Computed values

According to the RPA on the volume (on r2SCAN's orbitals), CaAu6Bi2 [#156] has a RPA atomic volume of 21.05 Å³ per atom.
According to the RPA on the volume (on r2SCAN's orbitals), MgHgF4 [#14] has a RPA atomic volume of 12.51 Å³ per atom.
According to the RPA on the volume (on r2SCAN's orbitals), AlAsO4·H2O [#2] has a RPA atomic volume of 9.18 Å³ per atom.
At the the RPA on the volume (on PBEsol's orbitals) level, NaAu3O4 [Pm-3n] shows a RPA atomic volume of 13.11 Å³ per atom.